Calculated properties

Q: What does ωB97M-V//r2SCAN+rVV10 give for the ligand transfer F* + SiCl2(CH3)2 → Cl* + SiFCl(CH3)2, which hands Cl to a top Li atom (originally bonded to 5 F) on LiF surface with (100) orientation (1.18 nm² surface cell) (remark: not checked against measurements; the product has a lower form)?
A: The reaction energy (from the separated reactants to the separated products) is 1.46 eV and the desorption energy of the gaseous product is 1.09 eV.

Task: estimate the optB88-vdW//rev-vdW-DF2 result for *HCHO → *HCO + *H on Mo(110) predosed with bromine to 6.2 atoms nm⁻² (surface cell area 1.12 nm²) (remark: not checked against measurements).
Answer: reaction energy (each species adsorbed separately) -0.61 eV

Task: estimate the r2SCAN+rVV10 result for the reaction Ti-O + CH3OH → Ti-OCH3 + H-O of one molecule with one Ti-O bond in amorphous TiO2 (at one 1.93 Å bond picked for a low product, with the attacked Ti bonded to 5 O, and the leaving O to 2 Ti at an angle of 155° to the bond) (remark: this method missed its lab check on reaction energies; a learned potential made the glass; other bonds change too; the search is unsure in glasses with a metal; the attacked bond doesn't fully break; includes a lasting rearrangement of the glass).
Answer: reaction energy (from the free gas and the empty glass, negative if favourable) -0.25 eV

Q: What does RPBE//rev-vdW-DF2 give for the reaction HfCp2Cl2* → HfCp2Cl* + Cl* on Hf/N-terminated HfN(100) (remark: this method puts whole depositions too far uphill)?
A: The reaction energy (each species adsorbed separately) is -0.01 eV.

Task: estimate the HSE06-D3(BJ)//r2SCAN+rVV10 with a ωB97M-V cluster correction result for the etch step (*Ge)(*GeH)2GeI + HI(g) → (*GeH)2GeI2 + *GeH (HI breaking the Ge-Ge back bond) on H-terminated Ge(110) (one H per surface Ge atom) (1.36 nm² surface cell) (remark: not checked against measurements; other bonds change too).
Answer: reaction energy (from the separated reactants to the product) -0.26 eV

Q: What does RPBE//r2SCAN+rVV10 give for the reaction MoO2Cl* → MoO2* + Cl* (further dissociation; following MoO2Cl2 → MoO2Cl* + Cl*; the grafted Mo is bonded to one Si of the surface) on bare Si(100) with asymmetric dimers in a p(2×2) arrangement (1.18 nm² surface cell) (remark: not checked against measurements; its electronic state is in doubt)?
A: The reaction energy (to the product, at the best site found) is 0.37 eV.

Task: estimate the r2SCAN+rVV10 result for the reaction Y-O + NH3 → Y-NH2 + H-O of one molecule with one Y-O bond in amorphous Y2O3 network (attack at the Y of one YO6 unit, on a typical 2.44 Å bond whose leaving O is shared by 4 Y at 100°, 106° and 142° to it) (remark: this method missed its lab check on reaction energies; a learned potential made the glass; other bonds change too; the search is unsure in glasses with a metal; the attacked bond doesn't fully break; counted from a lower form of the glass).
Answer: reaction energy (from the free gas and the empty glass, negative if favourable) 0.45 eV

Q: What does RPBE//rev-vdW-DF2 give for the reaction Rh(acac)(cod)* → Rh(cyclo[CCH2CH2CHCHCH2CH2CH])(acac)* + H* on Rh(211) (acac: acetylacetonate, cod: 1,5-cyclooctadiene) (remark: this method puts whole depositions too far uphill; an adsorbate's ring lies on the surface, and has nearly left its metal)?
A: The reaction energy (each species adsorbed separately) is -0.30 eV.

Q: What does rev-vdW-DF2//r2SCAN+rVV10 give for the reaction TiCl4 → TiCl3* + Cl* (dissociative adsorption) on Ru(0001), with a quarter layer of O in hcp hollows (2×2) (1.01 nm² cell) (remark: not checked against measurements; the product has a lower form)?
A: The reaction energy (from the separated reactants to the product) is -2.16 eV and the reaction energy (from the separated reactants to the product, at the best site found) is -2.45 eV.

Task: estimate the r2SCAN+rVV10 result for the etch step *RuF2 + *F → RuF3(g) (the Ru is an adatom, and takes F from the terrace) on RuAl(110) with 4.0 fluorine atoms per square nanometre on the terrace (1.00 nm² surface cell) (remark: not checked against measurements; r2SCAN+rVV10's magnetism here may be an artefact).
Answer: reaction energy (to the adsorbed product in its lowest form found) 0.21 eV

Q: What does optB88-vdW//rev-vdW-DF2 give for the reaction Mo(N(CH3)2)4* + H* → Mo(N(CH3)2)3* + HN(CH3)2* on Si-terminated hexagonal MoSi2(10-11) (remark: this method puts whole depositions too far uphill)?
A: The reaction energy (each species adsorbed separately) is -1.12 eV.

Task: estimate the r2SCAN+rVV10//rev-vdW-DF2 result for cleavage of fluorine from surface-bound Al(CH3)F2, with Al(CH3)F and F both staying adsorbed, on NiAl(100) terminated by aluminum (remark: this method puts whole depositions too far uphill).
Answer: reaction energy (each species adsorbed separately) 0.20 eV